First-principles data

## tetragonal PtNi3Si2 (P4mm, tetragonal), substitutional Ge impurity at the Si site (GeSi) (next to 5 Ni and 4 Pt), 1 in 8
PET-OMAD-S (machine-learned potential) results
substitution energy: 0.8 eV

## trigonal CaCu2S2 (11-20) surface (P-3m1, trigonal), 7.7 Å film
r²SCAN results
specific surface energy: 0.7 J/m^2

## orthorhombic TaVO5 (Pnma, orthorhombic), substitutional As impurity at the O site (As_O) (site 1 of 4), 1 in 20
HSE06 results
remark: doubtful: differences from other cells or methods may come from unequal k-meshes, smearings or other settings
calculated maximum gap around the Fermi energy: 1.500 eV
total magnetic moment per cell: 0.000 Bohr magnetons
maximum local spin moment: 0.000 Bohr magnetons

## orthorhombic CaMg4Rh (Pmma, orthorhombic)
LAK results
near-Fermi-level density of states (DOS, window half-width ≈ 0.4 eV): 0.495 states/eV per atom

## triclinic Sc5SeS5 (010) surface (P-1, triclinic), 16.4 Å film
HSE06 results
E_vac − EF: 3.3 eV

## cubic BaSrTiSnO6 (F-43m, cubic)
PBEsol results
remark: doubtful: the cell and its end members may not have kept one structure
excess enthalpy over a mechanical mixture of Fm-3m Ba2TiSnO6 and Fm-3m Sr2TiSnO6: 4.017 meV per atom

## Zn3Al (R-3m)
TM results
near-Fermi-level density of states (DOS, window half-width ≈ 0.2 eV): 0.302 states/eV per atom
mean carrier speed at the Fermi energy: 10.70 10⁵ m/s

## rhombohedral SnGe2Si3N8 (R-3m, rhombohedral), substitutional O impurity at the N site (ON) (next to 1 Ge and 3 Si), 1 in 16
HSE06 results
remark: doubtful: the cell isn't fully relaxed
calculated maximum gap around the Fermi energy: 0.809 eV
calculated energy of the lowest unoccupied state relative to the highest occupied state: 0.727 eV
total magnetic moment per cell: 1 Bohr magnetons
maximum local spin moment: 0.179 Bohr magnetons

## monoclinic Sc4As2SeS (P2/m, monoclinic)
r²SCAN results
near-Fermi-level density of states (DOS, window half-width ≈ 0.4 eV): 0.388 states/eV per atom

## tetragonal Fe2Co2Ni (100) surface (I4mm, tetragonal), 4.9 Å film
PBEsol results
average nearest-neighbor distance ⟨dNN⟩: 2.357 Å
slab thickness between the outermost nuclei: 3.891 Å
min. internuclear distance: 2.288 Å

## TiTaNbRh (F-43m), (110) surface, 8.9 Å film
PBEsol results
near-Fermi-level density of states (DOS, window half-width ≈ 0.2 eV): 1.136 states/eV per atom

## rhombohedral MgPb3SnS5 (11-20) surface (R3m, rhombohedral), 6.1 Å film
TASK results
E_vac − E_CBM: 3.1 eV

## orthorhombic WMoGe4 (010) surface (Cmmm, orthorhombic), 8.2 Å film
r²SCAN results
E_vac − EF: 4.5 eV

## hexagonal Co3Pd (P6_3/mmc, hexagonal)
MEAM (force field) results
remark: without LO-TO splitting
maximum zone-center phonon frequency (no LO-TO splitting): 332 cm^-1

## C3NH5Br (P-1), sheet, 1 layer
r²SCAN results
remark: doubtful
me*: 2.20 mₑ

## rhombohedral CrTa2NbC4 (R3m, rhombohedral), substitutional Sn impurity at the Nb site (SnNb), 1 in 4
OFR2 results
near-Fermi-level density of states (DOS, window half-width ≈ 0.4 eV): 0.359 states/eV per atom
spin polarisation in the vicinity of the Fermi level: 7.82 %
total magnetic moment per cell: 8.555 Bohr magnetons
maximum local spin moment: 2.289 Bohr magnetons